Computed values

At the r2SCAN+rVV10 level, the ligand transfer F* + Si(CH3)3(NMe2) → NMe2* + SiF(CH3)3, which hands NMe2 to a top Hf atom (originally bonded to 5 F and 1 O) on a-HfO₂ surface, F surface density 6.7 nm⁻² (periodic surface cell, 1.19 nm² in area) (remark: one patch of a glass that a learned potential made; the surface is metastable, as it has a lower form) shows a Bader atomic charge of the reacting hafnium atom in the transition-state structure of 2.79 e, a Bader atomic charge of the reacting fluorine atom in the transition-state structure of -0.85 e, a Bader atomic charge of the reacting silicon atom in the transition-state structure of 2.97 e and a Bader atomic charge of the reacting nitrogen atom in the transition-state structure of -1.24 e.
According to r2SCAN+rVV10, the etch step (*O)3Hf(OH) + HCl(g) → (*O)3HfCl + H2O(g) (HCl replacing OH; Hf in place of the reacting Si atom) on α-cristobalite SiO2(101) with 4.9 single silanols per nm² (1.63 nm² cell) (remark: the saddle covers only a later part of the step; charges from the smooth valence density) has an AIM atomic charge of the reacting Hf at the TS geometry of 2.56 e, an AIM atomic charge of the reacting O at the TS geometry of -1.33 e, an AIM atomic charge of the reacting Cl at the TS geometry of -0.67 e and an AIM atomic charge of the reacting H at the TS geometry of 0.67 e.
According to r2SCAN+rVV10, the reaction Hf(NMe2)4 → Hf(NMe2)3* + NMe2* (Hf(NMe2)4 = tetrakis(dimethylamido)hafnium) at a full inhibitor layer of iodoethane (bound by EtI → C2H5* + I*; 2.7 per nm²), less one molecule per cell, on bare Cu(111) slab (1.48 nm² of surface per supercell) (remark: the inhibitors move aside, over an unknown barrier) has a QTAIM charge of the reacting Hf atom at the transition state of 2.28 e and a QTAIM charge of the reacting N atom at the transition state of -1.15 e.